Within DFT-r2SCAN, Au3Cd4 (I-43d) is found to have a cell volume per atom of 20.5 Å³ per atom.